Q: What does PBE0-D3(BJ) give for the gas-phase reaction In(OMe)3 + NH3 → In(NH2)(OMe)2 + MeOH (remark: not checked against measurements)?
A: The enthalpy of reaction at 298 K is 7.1 kJ mol⁻¹ and the reaction entropy at a temperature of 298 K and a pressure of 1 bar is 19 J/(mol K).

Q: What does PBE0-D3(BJ) give for the gas-phase reaction Co(EtCp)2 → Co(EtCp)(CH3) + cyclo[C(CH2)CHCHCHCH] (remark: not checked against measurements; a ground state's spin is unsure)?
A: The enthalpy of reaction at 298 K is 259.5 kJ mol⁻¹ and the entropy change on reaction at a temperature of 298 K and a pressure of 1 bar is 225 J/(mol K).

Task: estimate the PW6B95-D3(BJ)//ωB97X-D3(BJ) result for the gas-phase ligand exchange Ni(acac)2 + BH3 → NiH(acac) + BH2OC(CH3)(CHC(CH3)(O)) (acac: acetylacetonate) (remark: not checked against measurements; a ground state's spin is unsure).
Answer: ΔH_rxn at 298 K -11.1 kJ mol⁻¹

Task: estimate the CCSD(T)//PBE0-D3(BJ) result for the gas-phase reaction Sn(OMe)2 → SnH(OMe) + HCHO (remark: not checked against measurements).
Answer: enthalpy of reaction at 298 K 171.4 kJ mol⁻¹

Task: estimate the ωB97M-V//PBE0-D3(BJ) result for the gas-phase reaction In(OiPr)3 + H2S → In(OiPr)2(SH) + iPrOH (remark: not checked against measurements).
Answer: enthalpy of reaction at 298 K -53.8 kJ mol⁻¹, reaction Gibbs free energy at 298 K and 1 bar -67 kJ mol⁻¹, reaction Gibbs free energy at 500 K and 1 bar -77 kJ mol⁻¹ and reaction Gibbs free energy at 700 K and 1 bar -89 kJ mol⁻¹

Task: estimate the ωB97M-V//PBE0-D3(BJ) result for the gas-phase reaction P(OEt)3 → P(OH)(OEt)2 + C2H4 (remark: not checked against measurements).
Answer: enthalpy of reaction at 298 K 61.9 kJ mol⁻¹, reaction Gibbs free energy at 298 K and 1 bar 13 kJ mol⁻¹, reaction Gibbs free energy at 500 K and 1 bar -23 kJ mol⁻¹ and reaction Gibbs free energy at 700 K and 1 bar -58 kJ mol⁻¹

Task: estimate the PBE0-D3(BJ) result for the gas-phase reaction SiH3OCH(CH2N(CH3)2)(CH3) → SiHOCH(CH2N(CH3)2)(CH3) + H2 (remark: not checked against measurements).
Answer: enthalpy of reaction at 298 K 123.7 kJ mol⁻¹ and entropy change on reaction at a temperature of 298 K and a pressure of 1 bar 104 J/(mol K)

Task: estimate the r²SCAN-D4//ωB97X-D3(BJ) result for the gas-phase abstraction Si(CH3)3(N(CH3)2) + CH3 → Si(CH3)3(N(CH2)(CH3)) + CH4.
Answer: ΔH_rxn at 298 K -59.3 kJ mol⁻¹

Task: estimate the PBE0-D3(BJ)//ωB97X-D3(BJ) result for the gas-phase silylation Rh(cod)Cp + SiH4 → Rh(SiH3)(cod) + CpH (cod: 1,5-cyclooctadiene) (remark: not checked against measurements).
Answer: ΔH_rxn at 298 K 164.6 kJ mol⁻¹

Task: estimate the ωB97M-V//ωB97X-D3(BJ) result for the gas-phase oxidative addition NbCp(CO)3 + NH3 → NbH(NH2)Cp(CO)3 (remark: this method missed its lab check on transition metals' reaction enthalpies).
Answer: ΔH_rxn at 298 K -44.5 kJ mol⁻¹, ΔrG(100 °C, 1 bar) 11.9 kJ mol⁻¹, ΔrG(200 °C, 1 bar) 26.7 kJ mol⁻¹, ΔrG(300 °C, 1 bar) 41.2 kJ mol⁻¹ and ΔrG(400 °C, 1 bar) 55.3 kJ mol⁻¹

Q: What does CCSD(T)//ωB97X-D3(BJ) give for the gas-phase oxidative addition Ru(CO)3 + CH3OH → RuH(CH3O)(CO)3 (remark: the same calculation in ωB97M-V missed its lab check on transition metals' reaction enthalpies)?
A: The ΔH_rxn at 298 K is -125.5 kJ mol⁻¹.

Q: What does ωB97M(2)//PBE0-D3(BJ) give for the gas-phase reaction Ru(C2H5)Cp(CO)2 → Ru(C2H5)(CO)2 + Cp (remark: not checked against measurements; far from the other functionals)?
A: The enthalpy of reaction at 298 K is 415.6 kJ mol⁻¹.

Task: estimate the RPBE//PBE0-D3(BJ) result for the gas-phase reaction Al(CH3CH(CH2)CH3)2(EtCp) → Al(EtCp) + CH3CH(CH3)CH2CH2CH(CH3)CH3 (remark: not checked against measurements).
Answer: enthalpy of reaction at 298 K -15.5 kJ mol⁻¹

Q: What does RPBE//PBE0-D3(BJ) give for the gas-phase reaction CH3CHCO → CH2CHCO + H (remark: not checked against measurements)?
A: The enthalpy of reaction at 298 K is 345.0 kJ mol⁻¹.

Q: What does ωB97M-V//PBE0-D3(BJ) give for the gas-phase reaction BCl2(OiPr) → BCl2(OH) + propene (remark: not checked against measurements)?
A: The enthalpy of reaction at 298 K is 69.6 kJ mol⁻¹, the reaction Gibbs free energy at 298 K and 1 bar is 18 kJ mol⁻¹, the reaction Gibbs free energy at 500 K and 1 bar is -19 kJ mol⁻¹ and the reaction Gibbs free energy at 700 K and 1 bar is -55 kJ mol⁻¹.

Task: estimate the ωB97M-V//ωB97X-D3(BJ) result for the gas-phase abstraction Ru(EtCp)(dmpd) + OH → Ru(cyclo[C(CHCH3)CHCHCHCH])(dmpd) + H2O (dmpd: 2,4-dimethylpentadienyl) (remark: this method missed its lab check on transition metals' reaction enthalpies).
Answer: ΔH_rxn at 298 K -110.6 kJ mol⁻¹, ΔrG(100 °C, 1 bar) -119.1 kJ mol⁻¹, ΔrG(200 °C, 1 bar) -121.3 kJ mol⁻¹, ΔrG(300 °C, 1 bar) -123.5 kJ mol⁻¹ and ΔrG(400 °C, 1 bar) -125.7 kJ mol⁻¹

Q: What does ωB97M(2)//PBE0-D3(BJ) give for the gas-phase reaction BiPh3 + HF → BiPh2F + C6H6 (remark: not checked against measurements)?
A: The enthalpy of reaction at 298 K is -58.3 kJ mol⁻¹.

Q: What does ωB97M-V//ωB97X-D3(BJ) give for the oxidative addition RhH(CO)3(g) + SiH2Cl2(g) → RhH(SiH2Cl)Cl(CO)3(g) (remark: this method missed its lab check on transition metals' reaction enthalpies)?
A: The ΔH_rxn at 298 K is -0.4 kJ mol⁻¹, the ΔrG(100 °C, 1 bar) is 62.5 kJ mol⁻¹, the ΔrG(200 °C, 1 bar) is 80.1 kJ mol⁻¹, the ΔrG(300 °C, 1 bar) is 97.6 kJ mol⁻¹ and the ΔrG(400 °C, 1 bar) is 115.1 kJ mol⁻¹.

Q: What does PBE0-D3(BJ) give for the gas-phase reaction SbH2F → SbH + HF (remark: not checked against measurements)?
A: The enthalpy of reaction at 298 K is 116.0 kJ mol⁻¹ and the reaction entropy at a temperature of 298 K and a pressure of 1 bar is 118 J/(mol K).

Q: What does PBE0-D3(BJ) give for the gas-phase reaction Ir(thd)(C2H4)2 + H2 → IrH(C2H4)2 + Hthd (thd: 2,2,6,6-tetramethyl-3,5-heptanedionato) (remark: not checked against measurements)?
A: The enthalpy of reaction at 298 K is 125.8 kJ mol⁻¹ and the reaction entropy at a temperature of 298 K and a pressure of 1 bar is 100 J/(mol K).

Q: What does ωB97M-V//PBE0-D3(BJ) give for the gas-phase reaction Al(CH3CH2CH2CH2)(CH3)2 → Al(CH3CH2CH2CH2)(CH3) + CH3 (remark: not checked against measurements)?
A: The enthalpy of reaction at 298 K is 360.0 kJ mol⁻¹.

Task: estimate the ωB97M-V//PBE0-D3(BJ) result for the gas-phase reaction MoCpH(CO)3 + H2 → MoH2(CO)3 + CpH (remark: not checked against measurements).
Answer: enthalpy of reaction at 298 K 322.4 kJ mol⁻¹, reaction Gibbs free energy at 298 K and 1 bar 304 kJ mol⁻¹, reaction Gibbs free energy at 500 K and 1 bar 292 kJ mol⁻¹ and reaction Gibbs free energy at 700 K and 1 bar 280 kJ mol⁻¹

Q: What does PBE0-D3(BJ) give for the gas-phase reaction GaCl2(NHEt) → GaCl2(NH2) + C2H4 (remark: not checked against measurements)?
A: The enthalpy of reaction at 298 K is 82.1 kJ mol⁻¹ and the reaction entropy at a temperature of 298 K and a pressure of 1 bar is 154 J/(mol K).

Task: estimate the ωB97M-V//ωB97X-D3(BJ) result for the gas-phase formation of MoO2(NH2NH)F and HF from MoO2F2 and N2H4 by protonolysis (remark: this method missed its lab check on transition metals' reaction enthalpies).
Answer: ΔH_rxn at 298 K 17.8 kJ mol⁻¹, ΔrG(100 °C, 1 bar) 24.3 kJ mol⁻¹, ΔrG(200 °C, 1 bar) 25.7 kJ mol⁻¹, ΔrG(300 °C, 1 bar) 26.9 kJ mol⁻¹ and ΔrG(400 °C, 1 bar) 27.9 kJ mol⁻¹

Q: What does r²SCAN-D4//ωB97X-D3(BJ) give for the gas-phase silylation Al(C2H5)3 + SiH4 → Al(C2H5)2(SiH3) + C2H6 (remark: not checked against measurements)?
A: The ΔH_rxn at 298 K is -17.0 kJ mol⁻¹.

Q: What does PBE0-D3(BJ)//ωB97X-D3(BJ) give for the exchange reaction TiCl4(g) + Zn(C2H5)2(g) → Ti(C2H5)Cl3(g) + Zn(C2H5)Cl(g) (remark: not checked against measurements)?
A: The ΔH_rxn at 298 K is -20.7 kJ mol⁻¹.

Task: estimate the ωB97M(2)//PBE0-D3(BJ) result for the gas-phase reaction SbH2(OH) → SbH + H2O (remark: not checked against measurements).
Answer: enthalpy of reaction at 298 K 89.5 kJ mol⁻¹

Task: estimate the PBE0-D3(BJ)//ωB97X-D3(BJ) result for the gas-phase oxidative addition Ir(acac)(CO) + N2H4 → Ir(acac)(NH2)2(CO) (acac: acetylacetonate) (remark: the same calculation in ωB97M-V missed its lab check on transition metals' reaction enthalpies).
Answer: ΔH_rxn at 298 K -212.1 kJ mol⁻¹

Q: What does PW6B95-D3(BJ)//ωB97X-D3(BJ) give for the gas-phase silylation RhCl(CO)2 + SiH4 → Rh(SiH3)(CO)2 + HCl (remark: not checked against measurements)?
A: The ΔH_rxn at 298 K is 24.8 kJ mol⁻¹.

Task: estimate the r²SCAN-D4//PBE0-D3(BJ) result for the gas-phase reaction CH3NHCN → CH3 + NHCN.
Answer: enthalpy of reaction at 298 K 274.5 kJ mol⁻¹

Q: What does ωB97M(2)//PBE0-D3(BJ) give for the gas-phase reaction TiH4 + HF → TiH3F + H2 (remark: not checked against measurements)?
A: The enthalpy of reaction at 298 K is -244.0 kJ mol⁻¹.

Q: What does r²SCAN-D4//PBE0-D3(BJ) give for the gas-phase reaction Sb(OEt)3 → SbH(OEt)2 + MeCHO (remark: not checked against measurements)?
A: The enthalpy of reaction at 298 K is 122.4 kJ mol⁻¹.